Computed values

Within PBEsol on r2SCAN+rVV10 geometries, a free-standing (010) film of 8 cation layers cut from polar orthorhombic (Pmn21) HfO2 (indexed on a 3.4 × 5.1 × 3.8 Å cell, bare) (remark: not checked against measurements) is found to have an energy of the uncleaved crystal above the bulk monoclinic phase (space group P21/c) of 115.1 meV per cation.
Within one-shot HSE06 on r2SCAN+rVV10 orbitals and geometries, a freestanding (011)-oriented ZrO2 thin film 8 cation layers thick, cut from the ferroelectric orthorhombic Pca2_1 phase (c as the polar axis, O exchanged for F on the negative surface and F⁻ adsorbed on the positive surface, 1 of each per 1×2 cell of area 76 Å²) (remark: not checked against measurements) is found to have an energy of the uncleaved crystal above the bulk monoclinic phase (space group P21/c) of 62.4 meV per cation.
Within r2SCAN+rVV10, a T-phase (P42/nmc) Hf0.5Zr0.5O2 (100) film with 7 layers of metal ions and vacuum on both sides (clean slab, Hf and Zr on alternating planes, indexed to a 3.6 × 3.6 × 5.2 Å bulk cell) (remark: not checked against measurements) is found to have an energy of the uncleaved crystal above the bulk monoclinic phase (space group P21/c) of 94.5 meV per cation.